DFT results

anatase TiO2(001) hydroxylated to 4.7 terminal OH groups/nm², surface Ti atom (bonded to 6 O; 1.5 Å below the adsorbate-free surface's top heavy atom) beside intact adsorbed Hf(NMe2)4, surface coverage 0.78 nm⁻²; HSE06 ΔSCF on r2SCAN+rVV10 geometries (remark: its lab check passed, but had no case like this; the real surface's full reconstruction is left out; its calibration, in a metal, may not carry over; at best metastable, as a reacted form is lower; less sure, as electrons probably drifted into a level that the hole pulls down; less sure for a transition metal in a compound); binding energy Eb of the titanium 2p3/2 level with respect to the vacuum level of the surface without adsorbates (calibrated to one measured line): 463.65 eV
TiN(100) (clean surface), surface Ti atom (bonded to 5 N and H; 0.2 Å below the adsorbate-free surface's top heavy atom) beside the adsorbed product of the step Ta(NtBu)(NEt2)3 → Ta(NtBu)(NEt2)2* + NEt2*, surface coverage 0.86 nm⁻²; PBEsol ΔSCF on r2SCAN+rVV10 geometries (remark: its lab check passed, but had no case like this; its calibration, in a metal, may not carry over; the product may have lower forms); EB(Ti 2p3/2) (EF = 0, calibrated to one experimental line): 454.71 eV
clean C54-TiSi2(001) slab, surface Ti atom (bonded to 8 Si, and to Se of the adsorbate; level with the adsorbate-free surface's top heavy atom) beside intact adsorbed H2Se, surface coverage 0.64 nm⁻²; RPBE ΔSCF on r2SCAN+rVV10 geometries (remark: its lab check passed, but had no case like this; the thin slab distorts; the surface is metastable, as it has a lower form; its calibration, in a metal, may not carry over; at best metastable, as a reacted form is lower); EB(Ti 2p3/2) (EF = 0, calibrated to one experimental line): 453.83 eV